First-principles data

Q: What does HSEsol give for Cl_S (next to 4 Ba and 2 La) in La3Ba5S8 [R-3m, rhombohedral] (1 of 16 replaced)?
A: The DOS within ~0.4 eV of E_F is 0.304 states/eV per atom.

Q: What does BLYP give for Pt_Ni in NiZrSi [P4/nmm, tetragonal] (1 of 8 replaced) (remark: doubtful: it includes the strain energy of another functional's geometry)?
A: The energy of substitution is -0.29 eV.

Task: estimate the r2SCAN+SOC result for GaAlRu4La4 [C2, monoclinic].
Answer: DOS within ~0.4 eV of E_F 0.557 states/eV per atom

Q: What does r2SCAN meta-GGA give for In_Ga in GaAu2Mg [P63/mmc, hexagonal] (1 of 8 replaced)?
A: The lattice parameter a is 4.412 Å, the c-axis length is 8.688 Å, the average distance from the dopant site to its 6 nearest neighbors is 2.757 Å and the relative change in volume per atom is 1.327 %.

Task: estimate the DFT (PBEsol) result for the (11-20) facet of TmCsS2 [R-3m, rhombohedral] (thickness t = 4.0 Å).
Answer: magnetic moment 0.50 μB per atom

Task: estimate the r2SCAN meta-GGA result for BiInS2 [C2/m, monoclinic].
Answer: formation energy -0.56 eV atom⁻¹

Task: estimate the HSE06 hybrid DFT result for Ga_In in PtInAgO4 [Imma, orthorhombic] (1 of 4 replaced).
Answer: calculated widest band gap in the vicinity of the Fermi level 2.062 eV and calculated highest occupied to lowest unoccupied eigenvalue gap 2.062 eV

Task: estimate the HSE06 hybrid DFT result for Ti_Hf in tetragonal perovskite strontium hafnium oxide (1 of 6 replaced).
Answer: calculated widest band gap in the vicinity of the Fermi level 4.353 eV and calculated highest occupied to lowest unoccupied eigenvalue gap 4.353 eV
Experiment gives undoped SrHfO3 (cubic perovskite, Pm-3m) a band gap of 6.1 eV.

Q: What does r2SCAN+rVV10 give for neutral V_Fe in SnFe3Hf2 [P63/mmc, hexagonal] (36-atom simulation cell, with respect to the elemental phases) (remark: doubtful: it includes the strain energy of another functional's geometry)?
A: The formation energy E_f is 2.43 eV.

Q: What does rSCAN give for MoSiC2 [P-4m2, tetragonal] (remark: doubtful: it includes the strain energy of another functional's geometry)?
A: The formation energy is 0.37 eV atom⁻¹.

Task: estimate the SevenNet-l3i5 (machine-learned potential) result for In2ZnRh2 [P4/mbm, tetragonal].
Answer: lowest zone-centre optic mode frequency (negative when imaginary) 51.71 cm^-1

Task: estimate the vdW-DF3-opt2 result for Ca6SiGeN6 [R3].
Answer: V/N 15.6 Å³ per atom